Simulation summary

We ran DFT (PBE) on ZnAl2Se4 (space group I-4) (-3% uniaxial strain along [001], other dimensions held) and found that its effective mass of electrons is 0.19 m_e.
When Ca3F2Br4 (space group I4/mmm) is calculated with DFT (PBEsol), the effective mass of electrons is 0.55 m_e.
We ran r²SCAN+rVV10 on In2ScAlN4 (space group Cm) (+2% uniaxial strain along [100]) and found that its effective mass of electrons is 0.20 m_e.
When 19H-SiC (+1% biaxial strain in the (10-10) plane, other dimensions held) is calculated with r2SCAN meta-GGA, the effective mass of electrons is 0.40 m_e. As measured, unstrained SiC (phase not stated) has an electron mass of 0.6 m_e (mean value).
When h-BN (space group P63/mmc) is calculated with rev-vdW-DF2, the effective mass of electrons is 0.52 m_e.
We ran DFT-LDA on GeSi2N4 (space group Cc) (-0.75% biaxial strain in the (001) plane) and found that its effective mass of electrons is 0.78 m_e.
When TaSbO5 (space group Amm2) is calculated with SCAN, the effective mass of electrons is 0.47 m_e.
We ran DFT-LDA on Hf3ZrS6Se2 (space group Pm) (+1.5% biaxial strain in the (001) plane) and found that its effective mass of electrons is 0.45 m_e.
We ran r2SCAN meta-GGA on Zr7P4O8 (space group P-1) and found that its effective mass of electrons is 1.15 m_e.
When Ga2AlAs3 (space group Imm2) (-1% biaxial strain in the (001) plane) is calculated with PBEsol+D3(BJ), the effective mass of electrons is 0.07 m_e.
When GeSi11 (space group Pmm2) is calculated with DFT-LDA (remark: doubtful), the effective mass of electrons is 0.26 m_e.
When ordered In0.5Ga0.5N (space group P3m1) is calculated with DFT (PBEsol), the effective mass of electrons is 0.05 m_e.
We ran DFT (PBE) on Na2LaYO4 (space group C2/m) (-3% uniaxial strain along [100]) and found that its effective mass of electrons is 0.46 m_e.
When VTaO4 (space group Cmc21) is calculated with DFT (PBEsol), the effective mass of electrons is 1.41 m_e.
We ran r2SCAN meta-GGA on YScAlN3 (space group P3m1) and found that its effective mass of electrons is 0.31 m_e.
We ran DFT (PBE) on MgCdGe2O6 (space group R3) and found that its effective mass of electrons is 0.25 m_e.